- AlN, C incorporated on the N sublattice, charge +2, spin 1/2, about Cs symmetry, nucleus: Al with 4 N at 1.88 to 1.91 Å, 4.96 Å from the atom with the most spin, mean of 2 alike: DD-PBE0 on HSE06 geometries (remark: this charge is never the stable one; the ground state is unsure) quadrupole coupling constant CQ(²⁷Al) -2.29 MHz, site spin magnetisation (Voronoi-cell integration) 0.004 electrons
- alpha-Al2O3, oxygen divacancy (V_O–V_O), charge +1, spin 1/2, about Ci symmetry, nucleus: Al with 5 O at 1.80 to 1.97 Å, 2.92 Å from the atom with the most spin, mean of 2 alike: hybrid DFT (HSE06) quadrupole coupling constant CQ(²⁷Al) 5.11 MHz, electric field gradient asymmetry parameter 0.39, site spin magnetisation (Voronoi-cell integration) 0.079 electrons, s-orbital spin population in the atom's PAW sphere 0.003 electrons, site-projected net spin of p character (PAW sphere) 0.009 electrons, integrated d spin density inside the atomic PAW sphere 0.006 electrons
- α-quartz SiO2 in P3221, Al on Si's site, charge +1, spin 1, about C2 symmetry, nucleus: Al with 4 O at 1.67 to 1.80 Å, part of the defect, 1.8 Å from the atom with the most spin: r2SCAN on HSE06 geometries (remark: HSE06, which gave the structure, may spread the hole too far) quadrupole coupling constant CQ(²⁷Al) -13.5 MHz, site spin magnetisation (Voronoi-cell integration) -0.021 electrons
- β-N4Si3 in #176, vacancy–Al defect pair (V_N–Al_Si), charge +1, spin 1/2, on the N site with 3 Si at a mean 1.73 Å, about Cs symmetry, nucleus: Al with 3 N at 1.77 Å, part of the defect, 3.46 Å from the atom with the most spin: PBEsol on HSE06 geometries (remark: this charge is never the stable one) quadrupole coupling constant CQ(²⁷Al) 29.0 MHz, site spin magnetisation (Voronoi-cell integration) 0.085 electrons
- diamond cubic Si in Fd-3m, Al on Si's site next to interstitial C, charge 0, spin 1/2, about C2v symmetry, nucleus: Al with 1 C at 1.88 Å and 2 Si at 2.35 Å, part of the defect, 1.88 Å from the atom with the most spin: r2SCAN on HSE06 geometries quadrupole coupling constant CQ(²⁷Al) 35.1 MHz, site spin magnetisation (Voronoi-cell integration) 0.003 electrons
- GaInO4Zn in #10, Zn–Al defect pair (Zn_Ga–Al_Ga), Ga and Zn ordered in rows, charge 0, spin 1/2, about Cs symmetry, nucleus: Al with 5 O at 1.81 to 1.93 Å, part of the defect, 1.84 Å from the atom with the most spin: DD-PBE0 on HSE06 geometries quadrupole coupling constant CQ(²⁷Al) 5.28 MHz, site spin magnetisation (Voronoi-cell integration) -0.011 electrons